Calculated properties

ordered Ca0.5Sr0.5HfO3 (space group P4/mmm); HSE06@PBE; calculated minimum direct band gap: 5.915 eV
AgLiS (space group Cmcm), +2% biaxial strain in the (010) plane, other dimensions held; HSE06@PBE; calculated minimum direct band gap: 3.124 eV
Al6P5As (space group P-4m2), at 3 GPa; GGA-PBE; calculated minimum direct band gap: 1.468 eV
ZnHfO3 (space group R3c); PBE+U; calculated minimum direct band gap: 3.904 eV
Sb2S3 (space group C2/m), -1.5% biaxial strain in the (001) plane; PBE+D3(BJ); calculated minimum direct band gap: 1.008 eV; vs experiment: unstrained Sb2S3 (Pnma): smallest direct gap 1.72 eV (single crystal, direct, optical absorption)
LiNbCl6 (space group R-3); PBE0@PBE; calculated minimum direct band gap: 4.483 eV
ordered Mg0.25Cd0.75Te (space group Cm); HSE06@PBE; calculated minimum direct band gap: 1.880 eV
Cd2SnSiO6 (space group R3), -1.2% biaxial strain in the (10-10) plane; AM05; calculated minimum direct band gap: 1.729 eV
Mo2SeS3, sheet, +0.8% uniaxial strain along a shortest lattice vector; HSE06@PBE; calculated minimum direct band gap: 2.207 eV
PbSnC2 (space group P3m1); HSE; calculated minimum direct band gap: 0.461 eV
ordered W0.25Mo0.75Se2 (space group P-6m2); LDA; calculated minimum direct band gap: 1.433 eV
ordered Hg0.5Mg0.5S (space group P3m1), +2% uniaxial strain along [0001], other dimensions held; PBE0@PBE; calculated minimum direct band gap: 2.299 eV